Simulation summary

Calculations on the reaction Ni(CH2CHCH2)(Cp)* → Ni(cyclo[CCHCHCHCH])(CH2CHCH2)* + H* on Ni/Si-terminated NiSi(111) precovered with 1.7 CH2CHCH2 per nm² (supercell area of 1.16 nm²) with RPBE//rev-vdW-DF2 (remark: the barrier may be far too high, as the path may not begin at the reactant's lowest pose) yield an activation barrier from the adsorbed reactant of 1.08 eV and an energy of the transition state relative to the gas-phase reactant of 0.81 eV.
With optB88-vdW//rev-vdW-DF2, we obtain for CH$_{3}$CCHC(CH$_{3}$)O* → CH$_{3}$CCHCCH$_{3}$* + O* on Co/Si-terminated CoSi$_{2}$(110) (remark: the same calculation in rev-vdW-DF2 missed its lab check) an activation barrier from the adsorbed reactant of 0.64 eV.
Calculations on the reaction SiH3CH3* → SiH2CH3* + H* on Si-terminated tetragonal WSi2(112) precovered with 8.0 Cl per nm² (1.24 nm² cell) with r2SCAN+rVV10//rev-vdW-DF2 (remark: the same calculation in rev-vdW-DF2 missed its lab check on clean surfaces' barriers; the surface itself rearranges; the layer rearranges into a lower form than its reference; the layer has a lower arrangement that the search missed; counts from the reactant's rearranged layer; the top may be too high, as its layer is in a higher form than the reactant's; may include a further rebuilding of the surface) yield an activation barrier from the adsorbed reactant of 1.81 eV.
Calculations on the elementary step CH$_{3}$O* → CH$_{3}$* + O* on D0₂₃-type ZrAl$_{3}$(110) with Al termination with RPBE//rev-vdW-DF2 yield an activation barrier from the adsorbed reactant of 1.46 eV.
With r2SCAN+rVV10//rev-vdW-DF2, we obtain for the reaction AlHCl2* → AlHCl* + Cl* on Al-terminated NiAl(100) (remark: the same calculation in rev-vdW-DF2 missed its lab check) an activation barrier from the adsorbed reactant of 0.24 eV and an energy of the transition state relative to the gas-phase reactant of -2.54 eV.
With r2SCAN+rVV10//rev-vdW-DF2, we obtain for the reaction Ir(CH2CHCHCH2)(Cp)* → Ir(Cp)* + CH2CHCHCH2* on Ir(211) precovered with 7.7 NH per nm² (supercell area of 1.82 nm²) (remark: the same calculation in rev-vdW-DF2 missed its lab check on clean surfaces' barriers; the barrier may be too high, as the path starts above the reactants' lowest state) an activation barrier from the adsorbed reactant of 0.26 eV and an energy of the transition state less that on the clean surface, both relative to the gas of 2.72 eV.
Calculations on the reaction AlH(CH3)2* → AlH(CH3)* + CH3* on Al-terminated Al3Ti(110) precovered with 3.6 N(CH3)2 per nm² (1.4 nm² cell) with optB88-vdW//rev-vdW-DF2 (remark: the same calculation in rev-vdW-DF2 missed its lab check on clean surfaces' barriers; the layer rearranges into a higher form than its reference, and a lower one may exist; an adsorbed state may be short-lived; it may split as it lands; the saddle has no imaginary mode on a rigid slab) yield an activation barrier from the adsorbed reactant of 0.15 eV.
Calculations on the reaction Cu(hfac)(cod)* → Cu(hfac)* + cod* on Al-terminated θ-CuAl2(001) precovered with 15.9 Al per nm² (1.83 nm² cell, cod: 1,5-cyclooctadiene, hfac: hexafluoroacetylacetonate) with rev-vdW-DF2 (remark: this method missed its lab check on clean surfaces' barriers; the surface itself rearranges; the saddle has no imaginary mode on a rigid slab) yield an activation barrier from the adsorbed reactant of 0.56 eV.
With RPBE//rev-vdW-DF2, we obtain for the reaction MoF$_{5}$* → MoF$_{4}$* + F* on Si-terminated Mo$_{3}$Si(110) precovered with 3.0 N(CH$_{3}$)$_{2}$ per nm² (supercell area of 1.35 nm²) (remark: the layer rearranges into a higher form than its reference, and a lower one may exist) an activation barrier from the adsorbed reactant of 0.19 eV, an energy of the transition state relative to the gas-phase reactant of -0.68 eV and an energy of the transition state less that on the clean surface, both relative to the gas of 0.69 eV.
Calculations on the surface reaction CpAl(N(CH$_{3}$)$_{2}$)2(ads) → CpAl(N(CH$_{3}$)$_{2}$)(ads) + N(CH$_{3}$)$_{2}$(ads) on Al/Ir-terminated IrAl(110) with RPBE//rev-vdW-DF2 (remark: an adsorbate's ring lies on the surface, and has nearly left its metal) yield an activation barrier from the adsorbed reactant of 1.09 eV.
Calculations on the cyclo[C(CH$_{3}$)(SiH$_{2}$)CHCHCHCH]* → cyclo[C(CH$_{3}$)(SiH)CHCHCHCH]* + H* step on ZrSi$_{2}$(021) (Si termination, axes c < a < b) with r2SCAN+rVV10//rev-vdW-DF2 (remark: the same calculation in rev-vdW-DF2 missed its lab check; the barrier may be too low, as DFT didn't follow the whole path) yield an activation barrier from the adsorbed reactant of 0.70 eV.
With RPBE//rev-vdW-DF2, we obtain for I atom transfer from adsorbed SiClI$_{3}$ to the Si-terminated Mo$_{5}$Si$_{3}$(110) surface, leaving SiClI$_{2}$* an activation barrier from the adsorbed reactant of 1.12 eV and an energy of the transition state relative to the gas-phase reactant of 0.48 eV.